First-principles data

Crystal	Space group	Theory	Difference between the lowest direct and fundamental band gaps (E$_{dir}$ − E$_g$) in DD-r2SCANH [eV]
Sb$_2$AsO$_8$P	P$\bar{1}$, No. 2	DD-r2SCANH with spin-orbit coupling	0.24